With HSE06, we obtain for intermetallic Co₂CuPtNi₃ (P1̄) a magnetic moment of 1.0 μ_B/atom.

Calculations on a (0 0 1) slab of palladium phosphide Pd₄P (I4₁/a) (5.6 Å slab) with r2SCAN+SOC (remark: doubtful: it includes the strain energy of another functional's geometry) yield a specific surface energy of 1.6 J m⁻².

Calculations on a neutral Cu antisite on the Zr site in intermetallic ZrAuCu₄ (F4̄3m) (24-atom cell, chemical potentials of the pure elements) with vdW-DF2 yield a defect formation enthalpy ΔHf of 1.7 eV.

Calculations on a neutral Au vacancy in Ti3AuC (Cmcm) (30-atom cell) with SOGGA11 yield an electronic density of states near the Fermi level (within about 0.4 eV) of 0.803 states/eV per atom.

With SevenNet-0 (machine-learned potential), we obtain for the lanthanum palladium boride La₂Pd₆B (R3̄m) (remark: doubtful: it relaxed to a cell whose proportions differ from the given one's by over 8%; without LO-TO splitting) a highest phonon wavenumber at q = 0 (without LO–TO splitting) of 270 1/cm.

Calculations on the francium niobium bromide Fr₂NbBr₆ (Fm3̄m) with r2SCAN yield an electronic density of states near the Fermi level (within about 0.2 eV) of 1.313 states/eV per atom.

With BLYP, we obtain for BaAgF6 (R-3m) a bulk elastic modulus of 47 GPa.

Calculations on a (112̄0) slab of intermetallic Co₂Ni₇ (P3̄1m) (4.2 Å slab) with LDA yield an electronic density of states near the Fermi level (within about 0.2 eV) of 1.709 states/eV per atom, an electron spin polarization in an energy window around EF of -76.65 % and a largest single-site spin moment (m_max) of 1.743 μB.